Computed values

ordered Cd0.5Zn0.5S (P-4m2, #115), +1.6% biaxial strain in the (110) plane, other dimensions held / PBEsol (remark: without LO-TO splitting) / highest phonon wavenumber at q = 0 (without LO–TO splitting) 303 1/cm
PbGa2Se2Te2 (Cccm) / PET-OMAD-S (machine-learned potential) (remark: without LO-TO splitting) / highest phonon wavenumber at q = 0 (without LO–TO splitting) 253 1/cm
LaAuSe2 (Pc, #7) / PBEsol (remark: without LO-TO splitting) / highest phonon wavenumber at q = 0 (without LO–TO splitting) 261 1/cm
HgClI (P21/m, #11) / r2SCAN+rVV10 (remark: without LO-TO splitting) / highest phonon wavenumber at q = 0 (without LO–TO splitting) 283 1/cm
PbGe3C (Imm2, #44) / MACE-MPA-0 (machine-learned potential) (remark: without LO-TO splitting) / highest phonon wavenumber at q = 0 (without LO–TO splitting) 463 1/cm
Ba3Zn2Ge2 (Immm) / HSE06 (remark: without LO-TO splitting) / highest phonon wavenumber at q = 0 (without LO–TO splitting) 174 1/cm
TaPd3 (Pmmn, #59) / PBEsol (remark: without LO-TO splitting) / highest phonon wavenumber at q = 0 (without LO–TO splitting) 229 1/cm
SnZrTi2O8 (P422, #89) / CHGNet 0.3.0 (machine-learned potential) (remark: without LO-TO splitting) / highest phonon wavenumber at q = 0 (without LO–TO splitting) 702 1/cm
CS14 (R-3m, #166), at 3 GPa / PBEsol+D3(BJ) (remark: without LO-TO splitting) / highest phonon wavenumber at q = 0 (without LO–TO splitting) 1519 1/cm
CdGe2 (R-3m, #166) / PBEsol (remark: without LO-TO splitting) / highest phonon wavenumber at q = 0 (without LO–TO splitting) 210 1/cm
Zr2Cd3Ga (Fmmm, #69) / MACE-MPA-0 (machine-learned potential) (remark: without LO-TO splitting) / highest phonon wavenumber at q = 0 (without LO–TO splitting) 212 1/cm
HfTiSi2O8 (I-4m2), on the lattice of HfSnSi2O8 / PBEsol (remark: without LO-TO splitting) / highest phonon wavenumber at q = 0 (without LO–TO splitting) 988 1/cm